Simulation summary

Crystal, Space group, Case, Method, Remark, Result, experimental value
orthorhombic mercuric sulfate (HgSO4), "Pmn2_1, #31", "(100) facet, 13.1 Å film", DFT (r2SCAN), -, ionization potential 7.84 eV, -
orthorhombic ordered Ba0.5Sr0.5Hf0.5Ti0.5O3, "Pmmm, #47", -, MACE-MPA-0+D3(BJ) (machine-learned potential), -, enthalpy of formation -3.47 eV/atom, -
wurtzite zinc sulphide, -, "(10-10) facet, 9.8 Å film", DFT (PBEsol), -, calculated band gap Eg 2.28 eV, "bulk ZnS (2H, P63mc): band gap = 3.91 eV (2 K, gap at Gamma)"
monoclinic GeHf2O6, "C2, #5", -, PW91, doubtful, mh* (harmonic average over directions) 4.118 mₑ, -